| Crystal | Space group | Method | ΔE_f [eV per atom] |
|---|---|---|---|
| HfO8Ti3 | I-42m | SevenNet-l3i5 (machine-learned potential) | -3.07 |